Simulation summary

[r²SCAN] copper zirconium oxide (Cu2ZrO5) (C2/m, monoclinic): mass per unit volume = 4.98 g/cc, energy relative to the most stable decomposition products = 176 meV/atom, atomization energy per atom = 5.08 eV atom⁻¹, DOS at EF = 0.06 per eV per atom
[r²SCAN] Ba2Au intermetallic (P4/nmm, tetragonal): formation energy from the elements = -0.53 eV atom⁻¹
[HSE] CaCu2(BO3)2 (I-42m, tetragonal): HSE06 mean altermagnetic band splitting = 0.007 eV
[r²SCAN+rVV10] BiMoSbSe5 (P-1, triclinic): mean atomic volume = 25.6 A^3/atom
[r²SCAN] LiNbFe2P2 (Pmma): incompressibility = 139 GPa
[HSEsol] Cs2HgSn intermetallic (Cmcm, orthorhombic): mean atomic volume = 44.6 A^3/atom
[r²SCAN] iron rhodium germanide (FeRhGe) (P-62m, hexagonal): largest local moment = 3.04 μB, volume magnetization μ0M = 0.83 T, Fermi-level spin polarization magnitude = 62 %, energy by which FM order is favored over the best competing order = 51 meV per magnetic atom
[r²SCAN+rVV10] PtO(SeO4) (I-4, tetragonal) (remark: the magnetic order is undecided): largest local moment = 0.30 μB, volume magnetization μ0M = 0.00 T, Fermi-level spin polarization magnitude = 0.00 %, energy by which FM order is favored over the best competing order = -3 meV per magnetic atom
[r²SCAN] chromium zirconium oxide (CrZr4O8) (P2_12_12, orthorhombic): mean atomic volume = 11.7 A^3/atom
[HSE] In2TeSe2 (I4_1md, tetragonal): calculated direct band gap = 2.20 eV
[r²SCAN+rVV10] SnGeO4 (P2/c): mass per unit volume = 6.75 g/cc, energy relative to the most stable decomposition products = 50 meV/atom, atomization energy per atom = 5.03 eV atom⁻¹
[r²SCAN] Sr7Fe2Al2Ti4As2O17 (I4/mmm, tetragonal): mass per unit volume = 5.23 g/cc, energy relative to the most stable decomposition products = 15 meV/atom, atomization energy per atom = 5.97 eV atom⁻¹, DOS at EF = 0.03 per eV per atom
[r²SCAN] Fe4Ni2Pt (P4/mmm): formation energy from the elements = -0.14 eV atom⁻¹
[r²SCAN+rVV10] hafnium tin oxide (HfSn2O6) (Pbcn, orthorhombic): mean atomic volume = 11.9 A^3/atom
[r²SCAN] Pt2CuIn intermetallic (I4/mmm, tetragonal): net spin moment = 0.00 Bohr magnetons per atom
[r²SCAN, harmonic] molybdenum technetium boride (Mo2TcB2) (P4/mbm, tetragonal): frequency of the lowest-lying optic mode at the Brillouin-zone centre (r²SCAN, imaginary taken as negative) = 150 1/cm, highest Γ-point phonon frequency without LO-TO splitting (r2SCAN) = 607 1/cm, softest cell-doubling zone-boundary phonon in r2SCAN (imaginary frequencies given as negative) = 79 1/cm, wavenumber of the largest imaginary mode at the r²SCAN level (written as negative, 0 if absent) = 0 1/cm, highest phonon frequency calculated with r2SCAN = 621 1/cm, mode-averaged phonon frequency ω_avg from the r2SCAN meta-GGA = 322 1/cm
[the RPA on a reaction (on r²SCAN's orbitals)] yttrium copper sulfide (YCuS2) (P2_1/c, monoclinic): RPA average voltage vs. Li down to 0.05 V = 0.80 V
[r²SCAN] niobium nickel silicide (Nb3NiSi2) (Cmcm, orthorhombic): net spin moment = 0.00 Bohr magnetons per atom
[r²SCAN+rVV10] lithium strontium fluoride (Li2SrF4) (I-4, tetragonal): shear modulus G = 24 GPa, elastic modulus = 63 GPa
[r²SCAN+rVV10] mercury rhenium chloride (HgReCl6) (R3, rhombohedral), (0001) surface: E_surf = 0.11 J m⁻²
[r²SCAN] cobalt beryllium germanide (Co2Be9Ge) (P-4m2, tetragonal): formation energy from the elements = -0.14 eV atom⁻¹
[r²SCAN] HfFe intermetallic (Cmcm, orthorhombic), (130) surface: E_vac − EF = 3.83 eV
[r²SCAN+U] manganese hafnium oxide (MnHfO3) (R3c, rhombohedral): mean atomic volume = 12.1 A^3/atom
[r²SCAN+rVV10] ZnAl2GeSe6 (P2_12_12, orthorhombic): mass per unit volume = 4.51 g/cc, energy relative to the most stable decomposition products = 15 meV/atom, atomization energy per atom = 3.70 eV atom⁻¹